Calculated properties

HSE06+D3(BJ) predicts that the point defect Te_Br in ordered ZrBr0.5Cl2.5 (Amm2) (site fraction 1/4) (remark: doubtful: a missing or small moment may come from starting with too little spin, or none) has a calculated occupied-unoccupied gap of 0.000 eV.